First-principles data

Within the study of a defect (r2SCAN, along one configuration coordinate), Rh(Cu) in monoclinic Cu2ZnGeTeS3 [#8] is found to have a full width at half height of the defect luminescence band at room temperature of 0.20 eV and a defect Huang-Rhys factor S of 4.4. Within the study of a defect (r2SCAN, along one configuration coordinate), Mo(Mn) in 8-MnP4 is found to have a full width at half height of the defect luminescence band at room temperature of 0.14 eV. Within the study of a defect (r2SCAN, along one configuration coordinate), Fe(Mo) in hexagonal Zn2Mo3O8 [#186] is found to have a full width at half height of the defect luminescence band at room temperature of 0.50 eV and a defect Huang-Rhys factor S of 16.3. Co(Bi) in monoclinic SrBi2O4 [#12] was studied in the study of a defect (r2SCAN+rVV10, along one configuration coordinate), where its full width at half height of the defect luminescence band at room temperature equals 0.62 eV and its defect Huang-Rhys factor S equals 19.7. Ge(O) in wurtzite ZnO was studied in the study of a defect (r2SCAN, along one configuration coordinate), where its full width at half height of the defect luminescence band at room temperature equals 0.73 eV. Si on S's site in rock-salt MgS [Fm-3m] was studied in the study of a defect (r2SCAN, along one configuration coordinate), where its full width at half height of the defect luminescence band at room temperature equals 0.46 eV and its defect Huang-Rhys factor S equals 17.3. Within the study of a defect (r2SCAN+rVV10, along one configuration coordinate), Cr(Cu) in monoclinic Cu2Ga2Te3S [#5] is found to have a full width at half height of the defect luminescence band at room temperature of 0.17 eV. Within the study of a defect (r2SCAN+rVV10, along one configuration coordinate), P(Se) in rhombohedral ordered MgTe0.5Se0.5 [#160] is found to have a full width at half height of the defect luminescence band at room temperature of 0.38 eV and a defect Huang-Rhys factor S of 12.9. Within the study of a defect (r2SCAN, along one configuration coordinate), Zn on Al's site in Al17O21N3 [P1] is found to have a full width at half height of the defect luminescence band at room temperature of 0.81 eV and a defect Huang-Rhys factor S of 17.7. Within the study of a defect (r2SCAN, along one configuration coordinate), Ag(Al) in tetragonal Al2CS [#122] is found to have a full width at half height of the defect luminescence band at room temperature of 0.33 eV and a defect Huang-Rhys factor S of 5.6. Within the study of a defect (r2SCAN, along one configuration coordinate), In(Si) in β-Si3N4 [#176] is found to have a full width at half height of the defect luminescence band at room temperature of 0.64 eV and a defect Huang-Rhys factor S of 8.8. Within the study of a defect (r2SCAN, along one configuration coordinate), Al(Ni) in cubic Mg6NiO8 [#225] is found to have a full width at half height of the defect luminescence band at room temperature of 0.63 eV and a defect Huang-Rhys factor S of 14.3. Mn on V's site in V2O5 [C2/m] was studied in the study of a defect (r2SCAN+rVV10, along one configuration coordinate), where its full width at half height of the defect luminescence band at room temperature equals 0.55 eV and its defect Huang-Rhys factor S equals 7.0. Ni(Si) in monoclinic Ag2CdSiSe3S [#8] was studied in the study of a defect (r2SCAN+rVV10, along one configuration coordinate), where its full width at half height of the defect luminescence band at room temperature equals 0.16 eV. Bi(Sn) in tetragonal MgBeSn2P4 [#82] was studied in the study of a defect (r2SCAN, along one configuration coordinate), where its full width at half height of the defect luminescence band at room temperature equals 0.25 eV and its defect Huang-Rhys factor S equals 5.1. Within the study of a defect (r2SCAN, along one configuration coordinate), Co(Al) in monoclinic ordered Ga0.125Al0.875N [#8] is found to have a full width at half height of the defect luminescence band at room temperature of 0.53 eV and a defect Huang-Rhys factor S of 6.3.